Crystal	Space group	System	Method	Remark	Result
4H-SiC	-	Pt_C center, defects of charge +2 on quasi-cubic C sites of the 4H lattice, mean over crystal directions, ignoring scattering by free carriers	r2SCAN + T-matrix and Boltzmann transport	this method missed its lab check on dopants that give free carriers; the defect's scattering is probably a little low	lattice heat conductivity for 1 × 10¹⁷ defects per cubic centimetre at 300 K 421 W/mK; κ_L at 300 K with 1 × 10¹⁸ defects/cm³ 394 W/mK; lattice thermal conductivity at 300 K for a defect concentration of 1 × 10¹⁹ cm⁻³ 291 W/mK; 300 K lattice thermal conductivity at a defect density of 1E20 cm-3 116 W/mK
zinc-blende AlSb	-	As_Sb center, charge state 0, 1×10²⁰ defects per cm³	HSE06 (partly with r2SCAN force constants) + T-matrix and Boltzmann transport	the same calculation in r2SCAN missed its lab check	k_L (T = 300 K, boundary scattering length 20 nm) 5.51 W/mK; k_L (T = 300 K, boundary scattering length 100 nm) 13.0 W/mK; k_L (T = 300 K, boundary scattering length 1000 nm) 26.6 W/mK
α-Ga2O3	R-3c	B on Ga's site, neutral, B relaxed off the site, 1e20 defects/cm³, averaged over directions	HSE06 (partly with r2SCAN force constants) + T-matrix and Boltzmann transport	the same calculation in r2SCAN missed its lab check; the change in the bonds probably reaches beyond the atoms calculated	lattice thermal conductivity at 300 K with defect scattering from the mass difference only 14.3 W/mK; LTC at 300 K with the defect modelled solely by changes in interatomic force constants 12.3 W/mK
wurtzite GaN	-	Ag_Ga center, net charge -2 per defect, number density 1 x 10^20/cm^3, scattering by free charge carriers excluded	r2SCAN + T-matrix and Boltzmann transport	this method missed its lab check on dopants that give free carriers; the defect's scattering is probably a little low	κ_L (⊥ c, 300 K) 91.7 W/mK; lattice contribution to the thermal conductivity in the c direction at 300 K 90.4 W/mK
BN	F-43m	interstitial P, charge +3, no free-carrier scattering, 1e20 defects/cm³	r2SCAN + T-matrix and Boltzmann transport	this method missed its lab check on dopants that give free carriers; the defect's scattering is probably a little low	k_L (T = 300 K, boundary scattering length 20 nm) 46.9 W/mK; k_L (T = 300 K, boundary scattering length 100 nm) 94.8 W/mK; k_L (T = 300 K, boundary scattering length 1000 nm) 158 W/mK
α-Al₂O₃	-	Sn_Al center, net charge +1 per defect, number density 1 x 10^20/cm^3, scattering by free charge carriers excluded	PBEsol (partly with r2SCAN force constants) + T-matrix and Boltzmann transport	the same calculation in r2SCAN missed its lab check on dopants that give free carriers; the defect's scattering is probably a little low	κ_L (⊥ c, 300 K) 27.3 W/mK; lattice contribution to the thermal conductivity in the c direction at 300 K 27.3 W/mK
ZB InAs	-	B_In center, charge state 0, 1×10²⁰ defects per cm³	r2SCAN + T-matrix and Boltzmann transport	this method missed its lab check; the host's gap nearly or wholly closes in this functional	lattice thermal conductivity at 300 K with defect scattering from the mass difference only 18.7 W/mK; LTC at 300 K with the defect modelled solely by changes in interatomic force constants 16.8 W/mK
C	Fd-3m	Ir on C's site, charge +1, no free-carrier scattering	HSE06 (partly with r2SCAN force constants) + T-matrix and Boltzmann transport	the same calculation in r2SCAN missed its lab check on dopants that give free carriers; from a small supercell, whose images affect the defect strongly	lattice heat conductivity for 1 × 10¹⁷ defects per cubic centimetre at 300 K 2570 W/mK; κ_L at 300 K with 1 × 10¹⁸ defects/cm³ 2380 W/mK; lattice thermal conductivity at 300 K for a defect concentration of 1 × 10¹⁹ cm⁻³ 1610 W/mK; 300 K lattice thermal conductivity at a defect density of 1E20 cm-3 511 W/mK